DFT results

Q: What does r2SCAN+rVV10 give for the reaction O-Zr(NEtMe)2(OH)* + H2O → O-Zr(NEtMe)(OH)2* + HNEtMe (co-reactant's ligand exchange; following O-H* + Zr(NEtMe)4 → O-Zr(NEtMe)3* + HNEtMe and then O-Zr(NEtMe)3* + H2O → O-Zr(NEtMe)2(OH)* + HNEtMe; the grafted Zr is bonded to one O and one OH of the surface) on α-cristobalite SiO2(101) at a hydroxyl coverage of 4.9 nm⁻² (one OH per silanol Si) (simulation box cross-sectional area: 1.63 nm2)?
A: The highest occupied orbital energy E_HOMO of the reacted slab (vacuum level at zero, any gaseous product desorbed) is -5.45 eV, the slab LUMO energy relative to vacuum after the reaction step (any gaseous product removed) is -1.41 eV and the change in outward dipole moment per cell from the pre-reaction to the post-reaction surface (any gaseous product removed) is 0.34 e Å.